DFT results

Calculations on Mo migration by the vacancy mechanism in V2N (space group P-31m) (on V's site, paired with a vacancy of V) with r²SCAN yield a Bader charge on Mo at the saddle point of 0.19 e, a transition-state molybdenum magnetic moment of 0 Bohr magnetons, a relaxation volume ΔV_rel at the transition state of -1.0 Å3, a minimum Mo-N distance at the transition state of 2.08 Å and a minimum Mo-V distance at the transition state of 2.65 Å.